With HSE06, we obtain for AgCuAs2O6 (C2/c) a calculated minimum direct energy gap of 1.37 eV and a bandgap calculated with spin–orbit coupling (SOC) of 1.35 eV.

Calculations on GaHfPt₂ (P6₃/mmc) with r2SCAN yield an unscreened free-carrier plasma energy ħω_p of 4.42 eV, an unscreened plasma energy (minimum over polarisation directions) of 2.59 eV, a lowest bulk plasmon energy of 14.54 eV, a solar-weighted absorptance of an optically thick sample of 52 %, a T_vis of a 10 nm film of 40 % and an energy width ΔE of the hyperbolic window of 0.20 eV.

With r2SCAN+rVV10, we obtain for C₇H₄OCl₂ (P2₁) a zz component of the O electric-field-gradient tensor in its principal axis system of -17.7 ×10²¹ V/m², an EFG asymmetry (O) of 0.35, a magnitude of the O quadrupole coupling constant of 11.0 MHz and a highest O NQR frequency of 3.22 MHz.

Calculations on PdSrAs₂ (Cmcm) with r2SCAN yield an unscreened free-carrier plasma energy ħω_p of 4.47 eV, an unscreened plasma energy (minimum over polarisation directions) of 2.47 eV, a lowest bulk plasmon energy of 12.61 eV, a plasmonic quality factor −ε1/ε2 at 633 nm of 0.43, a solar-weighted absorptance of an optically thick sample of 43 % and a T_vis of a 10 nm film of 49 %.

Calculations on TiCs₃F₇ (P4/mbm) with r2SCAN yield an average QTAIM charge of Cs of 0.93 e, an average QTAIM charge of Ti of 2.53 e and an average QTAIM charge of F of -0.76 e.

Calculations on Al₂ZnAg (R3m) with r2SCAN yield a ΔEf of -0.01 eV/atom.

With r2SCAN+rVV10, we obtain for Hg2GeS (R3m) an average QTAIM charge of Hg of 0.00 e, an average QTAIM charge of Ge of 0.77 e and an average QTAIM charge of S of -0.78 e.

With r2SCAN, we obtain for Al₂CO (aluminum monoxycarbide) (I4̄2d) a Pugh's ductility index (B/G) of 1.87, a P-wave velocity VP of 9.68 km/s, a transverse acoustic velocity of 5.40 km/s, an average elastic wave velocity vm of 6.02 km/s, a θ_Debye of 801 K and a minimum lattice thermal conductivity of 2.3 W m-1 K-1.

With r2SCAN, we obtain for Y₃Ca₃Si₄ (Amm2) a Fermi-level density of states of 0.45 per eV per atom.

With r2SCAN, we obtain for CoSrGe₃ (I4mm) an unscreened free-carrier plasma energy ħω_p of 3.66 eV, an unscreened plasma energy (minimum over polarisation directions) of 3.29 eV, a lowest bulk plasmon energy of 15.64 eV, a plasmonic quality factor −ε1/ε2 at 633 nm of 0.02, a solar-weighted absorptance of an optically thick sample of 41 % and a T_vis of a 10 nm film of 25 %.

With r2SCAN, we obtain for PdYP (P6₃/mmc) an unscreened free-carrier plasma energy ħω_p of 2.97 eV, an unscreened plasma energy (minimum over polarisation directions) of 2.70 eV, a lowest bulk plasmon energy of 16.93 eV, a solar-weighted absorptance of an optically thick sample of 56 %, a T_vis of a 10 nm film of 27 % and an energy width ΔE of the hyperbolic window of 0.01 eV.

Calculations on C₁₆H₂₀Br₄CdN₆O₈ (P1̄) with r2SCAN+rVV10 yield an electron band mass of 2.10 m_e.